| Crystal | Functional | Remark | E<sub>form</sub> (ref. CH<sub>4</sub>(g), H<sub>2</sub>O(g), H<sub>2</sub>(g)) [eV] |
|---|---|---|---|
| CH<sub>3</sub>C(CH<sub>2</sub>)(O)C(CH)CH<sub>2</sub> adsorbed on the Ru(10-11) surface | r2SCAN+rVV10//rev-vdW-DF2 | the same calculation in rev-vdW-DF2 missed its lab check | 4.47 |